DFT results

| compound | space group | functional | mean atomic volume [Å³/atom] |
|---|---|---|---|
| In₂Ga₂PSb₃ | C2, monoclinic | PET-MAD-S 1.6+D3(BJ) (machine-learned potential) | 28.8 |